{"formula": "fluorinated wurtzite ZnO(10-10) with 11.9 F per nm²", "case": "surface Zn atom (bonded to 2 O and F, and to F of the adsorbate; 2.7 Å below the adsorbate-free surface's top heavy atom) beside reacted F2 (split into 2 × F (on Zn)), adsorbate coverage of 0.75 per nm²", "xc": "PBEsol ΔSCF on r2SCAN+rVV10 geometries", "remark": "its lab check passed, but had no case like this; the surface is metastable, as it has a lower form; other products may be lower", "binding energy offset of the zinc 2p3/2 photoemission peak from the substrate's own peak [eV]": 0.76}
{"formula": "bare β-Si₃N₄ (10-10) surface", "case": "Zn atom (bonded to 2 C, and to 2 N of the surface) of intact adsorbed ZnEt2, adsorbate coverage of 0.76 per nm²", "xc": "r2SCAN ΔSCF on r2SCAN+rVV10 geometries", "remark": "not checked against measurements; at best metastable, as a reacted form is lower", "Zn 2p3/2 CLS relative to Zn with 2 C neighbors in gaseous Zn(C2H5)2 [eV]": -2.74, "initial-state part of the Zn 2p3/2 shift (relative to Zn bonded to 2 C in gaseous ZnEt2) [eV]": -1.11, "final-state (screening) part of the Zn 2p3/2 shift (relative to Zn bonded to 2 C in gaseous ZnEt2) [eV]": -1.63}